Formula & Space group & System & Method & Remark & Surface energy γ [J/m2] \\
\hline
(150)-oriented Mg15S12Se2Te surface & #44 & - & r2SCAN meta-GGA & - & 0.4 \\
(11-20)-oriented BBe3Cu2 surface & #166 & - & DFT (PBEsol) & - & 2.0 \\
(001)-oriented In2Mn3Pd2Rh4Sn surface & #59 & - & r2SCAN meta-GGA & - & 1.1 \\
(010)-oriented As2Zr surface & #58 & - & r2SCAN meta-GGA & - & 1.1 \\
(12-32)-oriented HfO12Pb4Ti3 surface & #160 & - & r2SCAN meta-GGA & - & 1.0 \\
(110)-oriented C2TeY2 surface & #141 & - & r2SCAN+rVV10 & - & 0.7 \\
(021)-oriented CuO3Ta surface & #62 & - & r2SCAN meta-GGA & - & 0.9 \\
LiAlTi2O6 & R3 & (2-1-16) surface & r2SCAN meta-GGA & may be polar & 1.5 \\